DFT results

| Compound | Symmetry | Theory | Number of 3d electrons per iron atom in filled states | Iron 3d band centre (filled states only, valence band top at zero) [eV] | Number of 5s electrons per tin atom in filled states | tin 5s band centre (filled states only, valence band top at zero) [eV] | Number of 5p electrons per tin atom in filled states | tin 5p band centre (filled states only, valence band top at zero) [eV] |
|---|---|---|---|---|---|---|---|---|
| Li4Fe3Sn2V3O16 | P1, triclinic | r2SCAN+U | 5.6 | -6.92 | 0.6 | -7.75 | 0.9 | -5.37 |